Simulation summary

1. Pd₅Al₂ (#15): r2SCAN+SOC electronic density of states near the Fermi level (within about 0.4 eV) 0.372 states/eV per atom
2. K₂TlBr₃ (#71), (100) surface plane, film 9.3 angstroms in thickness: DFT-HSE06 E_vac − E_CBM 1.4 eV
3. BaCaCdPBi (#36): DFT-r2SCAN hole eff. mass (directional harmonic avg.) 0.169 m₀
4. Hf₂VS₄Se₂ (#12): r2SCAN+D3(BJ) formation energy per atom -1.5 eV atom⁻¹
5. In6Al7 (R-3m), Hg substituting for In (16-fold site), 1 in 24: DFT-HSE06 (remark: doubtful) substitution energy 0.2 eV
6. IrRh (#59), neutral vacancy on the Rh sublattice, periodic cell with 32 atoms: DFT-r2SCAN electronic density of states near the Fermi level (within about 0.4 eV) 1.056 states/eV per atom
7. Au₃Ag₃Ga (#176), (101̄1) surface plane, film 7.6 angstroms in thickness: DFT (LDA) electronic density of states near the Fermi level (within about 0.2 eV) 0.413 states/eV per atom
8. Ba₂Cu₂Cd₂S₅ (#12), Ni-for-Cu substitution, 1 of 6 replaced: optB88-vdW (remark: doubtful: it includes the strain energy of another functional's geometry) substitution energy 0.6 eV